| crystal | space group | system | theory | remark | specific surface energy [J m⁻²] |
|---|---|---|---|---|---|
| Sn5Se5S(100) | C2/m | 18.3 Å film | r2SCAN+SOC | doubtful: it includes the strain energy of another functional's geometry | 0.45 |